Relaxed structures from a DFT study of a free-standing (011) film of 5 cation layers cut from antipolar orthorhombic (Pbca) ZrO2; indexed on a 10.1 × 5.3 × 5.1 Å cell, bare

They can include metastable forms, forms that only their symmetry keeps from distorting, and reference structures, such as a clean host or a free molecule. Many lattices were held, and may come from another functional. Learned potentials proposed many of the starting structures, and made any amorphous part.

A film (40 O and 20 Zr atoms), relaxed in r2SCAN+rVV10:
60
Lattice="7.3182 0 0 0 10.0684 0 0 0 22.7" pbc="T T F"
O 1.27 0.376 7.009
O 1.699 6.138 6.986
O 6.211 2.883 7.309
O 5.248 5.314 7.313
O 4.855 0.333 7.715
Zr 7.063 6.344 7.687
Zr 3.571 6.475 7.69
O 5.615 7.773 7.706
Zr 2.891 1.109 7.897
Zr 6.846 1.152 7.883
O 3.332 3.06 8.112
O 3.076 8.178 8.612
Zr 5.219 3.772 8.821
O 1.151 1.992 8.936
O 7.155 4.805 9.164
O 3.453 5.296 9.306
O 0.53 7.198 9.311
Zr 4.934 8.994 9.392
O 6.963 9.811 9.55
Zr 1.807 3.783 9.566
O 3.175 0.286 9.729
O 5.742 2.03 9.708
Zr 1.535 8.823 9.991
O 5.225 7.132 10.271
O 2.973 2.976 10.966
Zr 6.972 6.146 10.991
O 1.707 5.318 11.149
Zr 6.777 1.152 11.282
O 0.41 2.998 11.343
O 5.371 4.793 11.284
Zr 3.688 6.185 11.417
O 2.741 8.032 11.355
O 5.096 9.826 11.417
O 1.441 0.283 11.549
Zr 3.496 1.112 11.708
O 0.177 8.009 11.732
O 5.241 2.099 12.428
Zr 1.614 3.79 12.708
O 7.293 5.322 12.971
O 4.722 7.065 12.992
Zr 1.34 8.819 13.134
O 3.504 4.776 13.151
Zr 5.534 3.963 13.309
O 7.014 0.262 13.393
O 2.618 2.164 13.388
O 3.311 9.84 13.535
O 1.995 7.028 13.764
Zr 5.245 8.807 13.878
O 0.074 3.144 14.087
O 7.132 8.095 14.588
Zr 0.257 6.146 14.803
Zr 3.62 6.187 14.817
Zr 3.406 1.312 15.012
Zr 6.898 1.441 15.01
O 4.853 2.741 14.994
O 5.613 5.369 14.984
O 5.219 0.282 15.385
O 4.253 7.919 15.39
O 1.451 1.105 15.714
O 1.879 5.412 15.691

A film (40 O and 20 Zr atoms), relaxed in r2SCAN+rVV10:
60
Lattice="7.3182 0 0 0 10.0684 0 0 0 22.7" pbc="T T F"
O 1.285 0.359 7.014
O 1.714 6.131 6.986
O 6.224 2.867 7.3
O 5.266 5.305 7.307
O 4.868 0.322 7.718
Zr 7.078 6.336 7.688
Zr 3.588 6.468 7.689
O 5.625 7.762 7.71
Zr 2.905 1.101 7.898
Zr 6.862 1.139 7.884
O 3.348 3.052 8.109
O 3.091 8.166 8.617
Zr 5.238 3.761 8.809
O 1.167 1.989 8.93
O 7.17 4.796 9.163
O 3.473 5.287 9.305
O 0.544 7.189 9.313
Zr 4.946 8.987 9.395
Zr 1.826 3.778 9.565
O 6.979 9.802 9.553
O 3.185 0.278 9.73
O 5.763 2.023 9.705
Zr 1.549 8.813 9.995
O 5.243 7.126 10.277
O 2.987 2.966 10.967
Zr 6.988 6.138 10.993
O 1.724 5.31 11.149
Zr 6.791 1.144 11.285
O 0.425 2.99 11.343
O 5.389 4.787 11.292
Zr 3.707 6.177 11.42
O 2.757 8.024 11.359
O 5.109 9.821 11.414
O 1.455 0.275 11.554
Zr 3.509 1.104 11.711
O 0.195 8 11.736
O 5.255 2.092 12.427
Zr 1.629 3.781 12.709
O 7.312 5.313 12.975
O 4.736 7.056 12.999
Zr 1.354 8.813 13.14
O 3.519 4.767 13.154
Zr 5.551 3.953 13.311
O 7.024 0.251 13.397
O 2.634 2.156 13.39
O 3.326 9.831 13.54
O 2.012 7.023 13.774
Zr 5.26 8.796 13.89
O 0.088 3.132 14.086
O 7.147 8.086 14.595
Zr 0.275 6.137 14.807
Zr 3.637 6.173 14.82
Zr 3.417 1.303 15.015
Zr 6.908 1.433 15.013
O 4.87 2.729 14.996
O 5.63 5.357 14.988
O 5.23 0.272 15.392
O 4.272 7.904 15.4
O 1.463 1.095 15.714
O 1.896 5.396 15.691

A film (40 O and 20 Zr atoms), relaxed in r2SCAN+rVV10:
60
Lattice="7.3182 0 0 0 10.0684 0 0 0 22.7" pbc="T T F"
O 1.249 0.356 7.012
O 1.684 6.134 6.985
O 6.191 2.866 7.294
O 5.235 5.307 7.302
O 4.832 0.323 7.715
Zr 7.047 6.34 7.683
Zr 3.559 6.469 7.687
O 5.592 7.763 7.705
Zr 2.868 1.102 7.895
Zr 6.827 1.137 7.881
O 3.314 3.053 8.106
O 3.057 8.167 8.616
Zr 5.206 3.76 8.8
O 1.132 1.991 8.925
O 7.136 4.798 9.157
O 3.441 5.287 9.302
O 0.509 7.192 9.309
Zr 4.909 8.988 9.393
Zr 1.792 3.779 9.56
O 6.943 9.804 9.551
O 3.148 0.28 9.728
O 5.728 2.025 9.7
Zr 1.514 8.815 9.993
O 5.207 7.128 10.274
O 2.948 2.966 10.965
Zr 6.953 6.138 10.989
O 1.689 5.311 11.143
Zr 6.753 1.146 11.282
O 0.388 2.992 11.338
O 5.354 4.791 11.291
Zr 3.671 6.179 11.416
O 2.721 8.026 11.357
O 5.071 9.824 11.41
O 1.417 0.276 11.553
Zr 3.472 1.104 11.71
O 0.159 8 11.733
O 5.217 2.095 12.424
Zr 1.594 3.781 12.704
O 7.278 5.315 12.971
O 4.695 7.06 12.997
O 3.482 4.769 13.149
Zr 1.313 8.815 13.138
Zr 5.517 3.956 13.307
O 6.985 0.253 13.397
O 2.598 2.158 13.389
O 3.288 9.833 13.541
O 1.972 7.026 13.773
Zr 5.218 8.796 13.894
O 0.052 3.132 14.081
O 7.108 8.087 14.593
Zr 0.239 6.138 14.804
Zr 3.596 6.173 14.817
Zr 3.38 1.306 15.015
Zr 6.869 1.436 15.012
O 4.835 2.731 14.994
O 5.594 5.359 14.981
O 5.192 0.274 15.395
O 4.233 7.902 15.402
O 1.425 1.102 15.715
O 1.858 5.397 15.69
